At the r2SCAN+rVV10 level, PtIrS4 (space group C2/m) shows a mean atoms-in-molecules (AIM) charge on Pt of 0.50 e, a mean atoms-in-molecules (AIM) charge on Ir of 0.62 e and a mean atoms-in-molecules (AIM) charge on S of -0.28 e.
According to r2SCAN shifted to the HSE06 gap, LiTlCaO3 (space group #11) has a refractive index in the long-wavelength limit of 2.09, an optical permittivity ε_opt of 4.37, a refractive index at a wavelength of 589 nm of 2.20, an optical birefringence (λ → ∞) of 0.133, an optical birefringence at 589 nm of 0.157 and a threshold energy for direct absorption of 1 per micrometer of 2.76 eV.
At the DFT (r2SCAN) level, Fe6Pd5Au (space group #71) shows an electronic density of states N(EF) with SO coupling of 0.59 per eV per atom.
According to DFT (r2SCAN), Y3Ni2Al7 (space group #166) has an unscreened Drude plasma frequency ħω_p of 4.16 eV, a lowest bare plasma energy over all polarisations of 3.32 eV, an energy of the lowest plasmon mode of 15.01 eV, a percentage of solar radiation absorbed by an opaque slab of 44 %, a light transmittance τv of a 10 nm layer of 20 % and a width of the photon-energy range with hyperbolic dispersion of 0.00 eV.